Computed values

AlRbF₂Cl₂ in P4/mmm | PET-MAD-S 1.6 (machine-learned potential) | C44 33.61 GPa | Poisson's ratio from the Hill-averaged bulk and shear moduli 0.228 | polycrystalline longitudinal sound velocity 5.752 km/s | S-wave velocity of the polycrystalline material 3.413 km/s | elastic Debye temperature θD 420.3 K
Pd₇ScAs₂ in I4/mmm | PBEsol | C33 206.2 GPa | C44 68.31 GPa | Poisson's ratio from the Hill-averaged bulk and shear moduli 0.365 | polycrystalline longitudinal sound velocity 4.840 km/s | S-wave velocity of the polycrystalline material 2.229 km/s | elastic Debye temperature θD 297.1 K
Hf2Pt2InSb in I-42d | r2SCAN+D3(BJ) (remark: doubtful) | conduction-band effective mass 0.75 m₀
Ir₃Nb₂Mg in P4/mmm | r2SCAN+SOC | mean density of states in a window of roughly ±0.4 eV centred on EF 0.715 states/eV per atom
YHOSe(110) slab in P2₁/m, 12.5 Å thick film | r2SCAN | surface energy per unit area 0.97 J m⁻²
Zr₃Si₃N₈ in R3, Ge substituting for N (Ge_N) (next to 3 Zr), 1/16 substitution | LDA | theoretical largest eigenvalue gap in the neighborhood of the Fermi level 0.634 eV | theoretical energy separation between the highest filled and lowest empty states 0.000 eV
ZnGaInO₄ in R3m, Nb substituting for Zn (Nb_Zn), 1/4 substitution | PBEsol (remark: doubtful: the moment doesn't fit the electron count, so bands are partly filled on this k-mesh) | total magnetic moment per cell 1.296 μ_B | highest spin magnetic moment among all atomic sites 0.559 μ_B
ZnHg₄Se₂Te₃(100) slab in Imm2, 4.4 Å thick film | PBEsol | E_vac − E_CBM 4.06 eV